Simulation summary

DD-PBE0 on HSE06 geometries predicts that a Hf self-interstitial in monoclinic HfO2 (charge +3, spin 1/2, about C1 symmetry) has a net spin on all the Hf atoms of 0.74 electrons and a net spin on all the O atoms of 0.26 electrons.
PBEsol on HSE06 geometries gives a Hf monovacancy in ordered Hf0.5Zr0.5O2 (space group No. 7) (polar orthorhombic phase, Hf and Zr in alternate (001) planes, charge -3, spin 1/2, about C1 symmetry) (remark: this charge is never the stable one) a net spin on all the Hf atoms of -0.01 electrons, a net spin on all the O atoms of 1.01 electrons and a net spin on all the Zr atoms of 0.00 electrons.